We ran LAK on TiCoSi in Pnma (-2.4% biaxial strain in the (001) plane) and found that its density of electronic states g(E) within roughly 0.4 eV on either side of the Fermi level is 0.692 states/eV per atom.
We ran DFT-r2SCAN on Ge6Si5C3 in No. 8 (at 2 gigapascals) and found that its density of electronic states g(E) within roughly 0.4 eV on either side of the Fermi level is 0.053 states/eV per atom.
When NbW3Se7Te in P3m1 is calculated with GFN1-xTB (tight binding), the density of electronic states g(E) within roughly 0.4 eV on either side of the Fermi level is 0.362 states/eV per atom.
We ran DFT-PBEsol on Sc2Fe2CSn2 in No. 12 (AFM, alternating (010) planes) and found that its density of electronic states g(E) within roughly 0.4 eV on either side of the Fermi level is 0.762 states/eV per atom, its maximum spin magnetic moment on a single atom is 0.878 μ_B and its energy difference E − E(FM start) is 18.23 meV per Fe atom.